DFT results

We ran HSE06 on a Ni substitutional on Si (NiSi) in hexagonal Ti<sub>10</sub>Ge<sub>3</sub>Si<sub>3</sub> in P-62m, hexagonal (1 in 6) and found that its substitution energy is 2.10 eV.

When the neutral Ga vacancy (VGa) (site 2 of 4) in monoclinic InGa<sub>4</sub>AsSb<sub>4</sub> in Cm, monoclinic (30-atom cell) is calculated with SCAN+rVV10 (remark: doubtful), the net spin magnetisation per cell is 0.250 μB and the maximum site-projected spin moment is 0.029 μB.

We ran PBEsol on monoclinic Ta<sub>2</sub>MoO<sub>6</sub> in C2/m, monoclinic (remark: doubtful) and found that its volume is 11.4 Å3/atom.

When a neutral Al vacancy (next to 9 Al and 5 Co) in Co2Al3 in I4/mmm (25-atom cell) is calculated with rMS-RPBEl, the density of electronic states g(E) within roughly 0.4 eV on either side of the Fermi level is 0.355 states/eV per atom, the spin polarisation near the Fermi level is 41.24 %, the net spin magnetisation per cell is 3.773 μB and the maximum site-projected spin moment is 0.591 μB.

When a Mn substitutional on Ru (MnRu) in trigonal Ba<sub>3</sub>Ru<sub>2</sub>NiO<sub>9</sub> in P-3m1, trigonal (1 in 4) is calculated with PBEsol+DMFT (remark: not the ground state), the largest persistent d-electron local moment in the paramagnet is 2.943 μB and the largest unscreened (instantaneous) d-shell local moment is 3.169 μB.

We ran HSE06 on monoclinic K<sub>2</sub>SrCd<sub>2</sub>O<sub>4</sub> (010) in C2/m, monoclinic (5.6 Å film) and found that its ionisation energy is 4.62 eV.

We ran LDA on the neutral Au vacancy (VAu) (site 1 of 5) in monoclinic Sr<sub>4</sub>Au<sub>5</sub>Ge<sub>3</sub> in Cm, monoclinic (36-atom cell, from the pure elements) (remark: doubtful: it includes the strain energy of another functional's geometry) and found that its energy of formation is 1.44 eV.

We ran optB88-vdW on a Pb substitutional on Ga (PbGa) in rhombohedral In<sub>5</sub>Ga<sub>3</sub>As<sub>8</sub> in R3, rhombohedral (1 in 6) and found that its calculated energy separation between the highest filled and lowest empty states is 0.000 eV.